PBEsol predicts that the (11-20) surface of AgCuAl3 (P3m1) (8.4 Å film) (remark: doubtful) has a density of states within about 0.2 eV of the Fermi level of 0.260 states/eV per atom.